amorphous InGaZnO₄ with a low mass density of 5.53 g cm⁻³, H atom (of a hydroxyl; nearest O at 1.002 and 1.70 Å; its O has Ga at 1.90 Å (which has 4 O), Ga at 2.06 Å (5 O)) at an O vacancy holding two H (charge +2; as one H on metal and a hydroxyl; the missing O was bonded to 1 Ga and 2 Zn; nearest metals Ga at 2.1 Å, Zn at 2.2 Å, Zn at 2.5 Å, Zn at 3.3 Å and Ga at 3.9 Å); HSE06 on r2SCAN geometries (remark: such values missed their lab check, which had only other elements; a learned potential made the glass); quadrupole coupling C_Q of ²H 0.188 MHz; field-gradient asymmetry η 0.08
cubic tantalum monocarbide in Fm-3m, vacancy-mediated Pt diffusion, on C's site, paired with a vacancy of C; r²SCAN (remark: this method missed its lab check); activation energy of diffusion at a fixed vacancy concentration 3.30 eV